clean W(110) surface after addition of 4.7 Cl/nm², recoil ejection of W from the surface, W launched straight out along the surface normal, 10×W-W + 2×W-Cl bonds, 1.83 Å under the highest atom, A = 0.85 nm², T = 0 K by r2SCAN => pre-kick average length of its W-W surface bonds 2.93 angstrom, pre-kick mean W-Cl bond length to the surface 2.62 angstrom, Bader charge on the kicked W atom before the kick 0.23 e, mean partial charge from Bader analysis on the chlorine attached to it before momentum transfer -0.59 e, mean partial charge from Bader analysis on the tungsten attached to it before momentum transfer 0.11 e